Calculated properties

r2SCAN+rVV10 run on Cs3Ce2AcTe6 [C2/m] finished: average Cs Bader charge = 0.76 e, average Ce Bader charge = 1.73 e, average Ac Bader charge = 1.92 e, average Te Bader charge = -1.28 e